Calculated properties

Compound & Case & Theory & Remark & Result \\
\hline
gallium zinc oxide (amorphous, 5 Ga per 1 Zn) & O atom (bonded to 3 Ga; 2.41 Å from the defect) at interstitial H (charge -1; as H on metal; nearest metals Zn at 1.6 Å, Ga at 1.7 Å, Ga at 3.0 Å, Ga at 3.1 Å and Ga at 3.6 Å) & HSE06 on r²SCAN geometries & such values missed their lab check; a learned potential made the glass; usually not the lowest form at this charge & quadrupole coupling C_Q of ¹⁷O 5.73 MHz \\
indium gallium oxide (amorphous, 2 In per 1 Ga) & O atom (bonded to 2 In and 2 Ga at 1.88 to 2.27 Å), quenched structure 5, no defects & HSE06 on r²SCAN geometries & such values missed their lab check; a learned potential made the glass & quadrupole coupling C_Q of ¹⁷O 1.72 MHz \\
amorphous 3:2:1 indium-gallium-zinc oxide & O atom (bonded to 2 In and 1 Ga; 3.58 Å from the defect) at an O vacancy (charge +2; the missing O was bonded to 1 In and 2 Ga; nearest metals Ga at 1.7 Å, In at 2.4 Å, Ga at 2.9 Å, Ga at 3.0 Å and In at 3.4 Å) & r2SCAN meta-GGA & such values missed their lab check; a learned potential made the glass; includes a lasting rearrangement of the glass & quadrupole coupling C_Q of ¹⁷O 5.95 MHz; field-gradient asymmetry η 0.26 \\
gallium zinc oxide (amorphous, 1 Ga per 2 Zn) & O atom (bonded to 1 Ga and 3 Zn at 1.92 to 2.13 Å), quenched structure 5, no defects & r2SCAN meta-GGA & such values missed their lab check; a learned potential made the glass & quadrupole coupling C_Q of ¹⁷O 3.02 MHz; field-gradient asymmetry η 0.58 \\
amorphous In-Ga-Zn oxide (In:Ga:Zn = 2:3:1) & O atom (bonded to 2 In and 1 Ga; 2.61 Å from the defect) at an O vacancy holding one H (charge -1; as H on metal; the missing O was bonded to 2 In and 2 Ga; nearest metals In at 1.6 Å, In at 2.1 Å, Ga at 2.2 Å, Ga at 2.3 Å and Zn at 3.4 Å) & HSE06 on r²SCAN geometries & such values missed their lab check; a learned potential made the glass; metals trap two of the electrons, and in HSE06 such forms are almost never as stable as charge +1 & quadrupole coupling C_Q of ¹⁷O 4.45 MHz \\
indium gallium oxide (amorphous, 1 In per 5 Ga) & O atom (bonded to 3 Ga; 2.23 Å from the defect) at an O vacancy holding one H (charge +1; as H on metal; the missing O was bonded to 1 In and 2 Ga; nearest metals Ga at 1.7 Å, In at 2.1 Å, Ga at 2.3 Å, Ga at 3.2 Å and Ga at 3.4 Å) & LAK on r²SCAN geometries & such values missed their lab check; a learned potential made the glass & quadrupole coupling C_Q of ¹⁷O 5.22 MHz \\
indium zinc oxide (amorphous, 1 In per 2 Zn) & O atom (bonded to 2 In and 2 Zn at 1.97 to 2.25 Å) (the higher in coupling of 2 such), quenched structure 4, no defects & HSE06 on r²SCAN geometries & such values missed their lab check; a learned potential made the glass & quadrupole coupling C_Q of ¹⁷O -3.36 MHz \\
amorphous 2:1:3 indium-gallium-zinc oxide & O atom (bonded to 2 In and 1 Zn; 3.86 Å from the defect) at interstitial H (charge +1; as a hydroxyl; nearest metals Zn at 2.2 Å, Zn at 2.4 Å, Zn at 2.4 Å, Zn at 2.5 Å and Zn at 3.2 Å) & HSE06 on r²SCAN geometries & such values missed their lab check; a learned potential made the glass; includes a lasting rearrangement of the glass & quadrupole coupling C_Q of ¹⁷O -2.16 MHz \\